According to r2SCAN+rVV10, SiH2(NEt2)2 adsorbed on hydroxylated wurtzite ZnO(0001), with 5.6 bridging OH per nm² (intact molecule, surface coverage 0.69 nm^-2) (remark: the slab has an unscreened polarization field; a bond of the surface opens) has a Bader net charge on the adsorbed molecule or its fragments of 0.28 e and a vacuum level shift upon adsorption of 0.80 eV. According to rev-vdW-DF2, Ni(iPr-amd)2 adsorbed on Al/Ni-terminated NiAl(110) precovered with 4.9 C2H5 per nm² (1.64 nm² cell, iPr-amd: N,N'-diisopropylacetamidinate) has a net adsorbate charge (Bader partitioning of the electron density) of 0.12 e, a Δφ on adsorption of -0.35 eV and an ω<sub>max</sub> of the adsorbate (harmonic) of 3077 1/cm. At the rev-vdW-DF2 level, adsorbed (CH<sub>3</sub>)<sub>3</sub>CNH<sub>2</sub> on Ru(0001) with preadsorbed CH<sub>2</sub>CHCH<sub>2</sub> at 2.9 per nm² (surface cell area 1.02 nm²) shows a net adsorbate charge (Bader partitioning of the electron density) of 0.07 e, a Δφ on adsorption of -0.65 eV and an ω<sub>max</sub> of the adsorbate (harmonic) of 3367 1/cm. According to rev-vdW-DF2, adsorbed OH on Ir(111) with preadsorbed CN at 6.8 per nm² (surface cell area 1.03 nm²) (remark: the layer rearranges into a higher form than its reference, and a lower one may exist; the search may have missed a lower arrangement of the layer) has a net adsorbate charge (Bader partitioning of the electron density) of -0.29 e, a Δφ on adsorption of 0.29 eV and an ω<sub>max</sub> of the adsorbate (harmonic) of 3353 1/cm. At the rev-vdW-DF2 level, CH<sub>3</sub> on Mo(110) with 5.3 preadsorbed Cl atoms per nm² (surface cell area 1.12 nm²) (remark: the layer rearranges into a higher form than its reference, and a lower one may exist) shows a net adsorbate charge (Bader partitioning of the electron density) of -0.49 e, a Δφ on adsorption of -0.15 eV and an ω<sub>max</sub> of the adsorbate (harmonic) of 2941 1/cm. According to rev-vdW-DF2, AlH<sub>3</sub>Cl adsorbed on Al/Cu-terminated η2-CuAl (001) (b < c < a axis convention) has a net adsorbate charge (Bader partitioning of the electron density) of -1.18 e, a change in work function due to adsorption of one adsorbate per 1.23 nm² of 0.77 eV and an ω<sub>max</sub> of the adsorbate (harmonic) of 1564 1/cm. At the rev-vdW-DF2 level, CO2 adsorbed on Si-terminated tetragonal MoSi2(112) precovered with 12.1 O per nm² (1.24 nm² cell) (remark: the surface itself rearranges; the layer rearranges into a higher form than its reference, and a lower one may exist; the layer has a lower arrangement that the search missed; may include a further rebuilding of the surface) shows a net adsorbate charge (Bader partitioning of the electron density) of -1.66 e, a Δφ on adsorption of -0.06 eV and an ω<sub>max</sub> of the adsorbate (harmonic) of 1159 1/cm. According to rev-vdW-DF2, AlH(CH<sub>3</sub>)<sub>2</sub>I adsorbed on Al/Cu-terminated θ-CuAl<sub>2</sub> (101) slab (remark: a bond is so stretched that an adsorbate may be little more than its pieces; some starts fell apart, so it may be short-lived) has a net adsorbate charge (Bader partitioning of the electron density) of -0.59 e, a change in work function due to adsorption of one adsorbate per 1.41 nm² of -0.10 eV and an ω<sub>max</sub> of the adsorbate (harmonic) of 3003 1/cm. According to rev-vdW-DF2, NiHCl adsorbed on the Al-terminated Ni<sub>2</sub>Al<sub>3</sub>(10-11) surface has a net adsorbate charge (Bader partitioning of the electron density) of -2.62 e, a change in work function due to adsorption of one adsorbate per 1.21 nm² of 0.45 eV and an ω<sub>max</sub> of the adsorbate (harmonic) of 1390 1/cm. At the r2SCAN+rVV10 level, EtSH adsorbed on GaN(0001), with three F for every four top Ga atoms (intact molecule, surface coverage 0.95 nm^-2) (remark: the slab has an unscreened polarization field; a bond of the surface opens) shows a Bader net charge on the adsorbed molecule or its fragments of 0.31 e and a vacuum level shift upon adsorption of -0.65 eV. According to rev-vdW-DF2, RhF<sub>6</sub> adsorbed on Si-terminated RhSi(011) (MnP type, axes b < a < c) carrying 12.6 preadsorbed H per nm² (surface cell area 1.58 nm²) (remark: it may split as it lands) has a net adsorbate charge (Bader partitioning of the electron density) of -2.06 e, a Δφ on adsorption of 1.51 eV and an ω<sub>max</sub> of the adsorbate (harmonic) of 624 1/cm. According to rev-vdW-DF2, IrF6 adsorbed on Si-terminated IrSi(011) (axes b < a < c) precovered with 3.8 N(CH3)2 per nm² (surface cell area 1.57 nm²) (remark: the layer rearranges into a higher form than its reference, and a lower one may exist) has a net adsorbate charge (Bader partitioning of the electron density) of -2.13 e, a Δφ on adsorption of 1.20 eV and an ω<sub>max</sub> of the adsorbate (harmonic) of 594 1/cm. According to r2SCAN+rVV10, O<sub>3</sub> on α-cristobalite SiO<sub>2</sub> (101) with 4.9 Cl per square nanometre (intact molecule, surface coverage 0.61 nm^-2) (remark: at best metastable, as a reacted form is lower in r2SCAN+rVV10) has a Bader net charge on the adsorbed molecule or its fragments of -0.03 e and a vacuum level shift upon adsorption of -0.09 eV. At the rev-vdW-DF2 level, AlCl3 adsorbed on the Cl-precovered (7.8 nm⁻²), Al/Ir-terminated IrAl(110) surface (1.02 nm² surface supercell) (remark: an adsorbed state may be short-lived; it may split as it lands) shows a net adsorbate charge (Bader partitioning of the electron density) of 0.08 e, a Δφ on adsorption of 0.74 eV and an ω<sub>max</sub> of the adsorbate (harmonic) of 470 1/cm. According to rev-vdW-DF2, SiH<sub>3</sub>SiH<sub>2</sub> adsorbed on Si-terminated CoSi<sub>2</sub>(111) precovered with 9.9 Cl per nm² (surface cell area 1.12 nm²) (remark: the surface itself rearranges; the layer rearranges into a lower form than its reference; an adsorbed state may be short-lived; the layer has a lower arrangement that the search missed; may include a further rebuilding of the surface) has a net adsorbate charge (Bader partitioning of the electron density) of 0.18 e, a Δφ on adsorption of -0.08 eV and an ω<sub>max</sub> of the adsorbate (harmonic) of 2180 1/cm. At the rev-vdW-DF2 level, SiH<sub>3</sub>Cl/C54-TiSi<sub>2</sub>(111) (Si termination, CH<sub>3</sub> precoverage 10.3 nm⁻²) (surface cell area 1.36 nm²) (remark: the surface itself rearranges; the layer rearranges into a lower form than its reference; the layer has a lower arrangement that the search missed; may include a further rebuilding of the surface) shows a net adsorbate charge (Bader partitioning of the electron density) of 0.00 e, a Δφ on adsorption of -0.10 eV and an ω<sub>max</sub> of the adsorbate (harmonic) of 2199 1/cm. According to rev-vdW-DF2, Co(Me-amd)2 adsorbed on Co/Si-terminated CoSi(100) precovered with 5.1 CH3 per nm² (1.56 nm² cell, Me-amd: N,N'-dimethylacetamidinate) has a net adsorbate charge (Bader partitioning of the electron density) of -0.96 e, a Δφ on adsorption of -0.57 eV and an ω<sub>max</sub> of the adsorbate (harmonic) of 3083 1/cm. At the rev-vdW-DF2 level, Si<sub>2</sub>H<sub>6</sub> on Rh(211) in the presence of preadsorbed acac (1.7 ligands/nm²) (1.78 nm² cell, acac: acetylacetonate) (remark: it may split as it lands) shows a net adsorbate charge (Bader partitioning of the electron density) of 0.01 e, a Δφ on adsorption of 0.20 eV and an ω<sub>max</sub> of the adsorbate (harmonic) of 2206 1/cm. At the r2SCAN+rVV10 level, Ti(NMe2)4 adsorbed on bare Si0.5Ge0.5(100), with buckled dimers (p(2×2)) (coverage 0.82 per nm², intact) (remark: partly dissociated, with a bond stretched by over 18%; one random arrangement of the alloy) shows a Bader net charge on the adsorbed molecule or its fragments of -0.45 e and a vacuum level shift upon adsorption of -1.53 eV. According to rev-vdW-DF2, SiH2Cl2 adsorbed on Si-terminated NbSi2(10-12) precovered with 6.5 Br per nm² (1.53 nm² cell) (remark: the surface itself rearranges; an adsorbed state may be short-lived) has a net adsorbate charge (Bader partitioning of the electron density) of -0.02 e, a Δφ on adsorption of 0.09 eV and an ω<sub>max</sub> of the adsorbate (harmonic) of 2233 1/cm. According to r2SCAN+rVV10, a ZnEt2 adsorbate on clean IrO<sub>2</sub>(110) (intact molecule, surface coverage 0.83 nm^-2) (remark: the thin slab distorts; at best metastable, as a reacted form is lower in r2SCAN+rVV10) has a Bader net charge on the adsorbed molecule or its fragments of 0.40 e and a ΔΦ of -0.79 eV. At the rev-vdW-DF2 level, atomic iodine adsorbed on the Si-terminated (10-12) surface of TaSi<sub>2</sub> with 7.9 preadsorbed CH<sub>3</sub>O per nm² (surface cell area 1.53 nm²) (remark: the surface itself rearranges; the layer rearranges into a lower form than its reference; the layer has a lower arrangement that the search missed; the search may have missed a lower arrangement of the layer; may include a further rebuilding of the surface) shows a net adsorbate charge (Bader partitioning of the electron density) of -0.43 e, a Δφ on adsorption of 0.16 eV and an ω<sub>max</sub> of the adsorbate (harmonic) of 93 1/cm.